DFT results

MgY2GeO6 (R-3), (11-20) surface, 5.4 Å film
functional: DFT (r2SCAN)
electron affinity χ: 2.66 eV

MnSn₄TeSe₄ (I4/m)
functional: PBEsol+DMFT
maximum long-time d-shell magnetic moment in the paramagnetic phase: 4.812 μ_B
largest instantaneous d-shell magnetic moment: 4.832 μ_B

(110)-oriented ordered TiIn₀.₈Ga₀.₂ surface (P4/mmm), 8.3 Å film
functional: DFT (PBEsol)
E_surf: 1.46 J/m2

kullerudite (nickel diselenide), (100)-oriented surface, 9.7 Å film
functional: DFT-LDA
workfunction: 5.09 eV

Zr3Ge2 (P4/mbm), Nb substituting for Zr (4-fold site), 1 in 18
functional: DFT (r2SCAN)
cell parameter a: 7.175 Å
c-axis length: 3.755 Å
mean dopant–neighbour distance over the 4 closest atoms: 2.803 Å
volumetric strain based on volume per atom: -0.855 %

ordered SrPd₂In₀.₂₅Ga₀.₇₅ (Fmm2)
functional: DFT (r2SCAN)
mean Ga–neighbor distance (6 nearest neighbors): 2.579 Å

Zr₄Sn₄Fe₂CoNi (P4)
functional: PET-OMat-S (machine-learned potential)
E_form: -0.39 eV/atom

SnGeSi4 (P-3m1), In substituting for Sn, 1 in 6
functional: DFT (PBEsol)
DOS within ~0.4 eV of EF: 0.131 states/eV per atom

Ba₂Mg₃Si₄ (P1̄), zirconium dopant on a barium site (14-fold site), 1 in 8
functional: DFT (r2SCAN)
DOS within ~0.4 eV of EF: 0.327 states/eV per atom

SrBiBS₄ (P1̄), neutral vacant strontium site, 28-atom cell
functional: HSE12s
calculated maximum bandgap in the neighbourhood of the Fermi energy: 2.351 eV
calculated highest occupied to lowest unoccupied eigenvalue gap: 2.351 eV

(001)-oriented lithium hexafluorostannate surface (P4₂/mnm), 13.8 Å film
functional: hybrid DFT (HSE06)
electron affinity χ: 2.60 eV

Sn₄PtS₁₀ (C2/m), two-dimensional (2D) nanosheet, 2 layers
functional: r2SCAN+D3(BJ)
electron affinity χ: 4.86 eV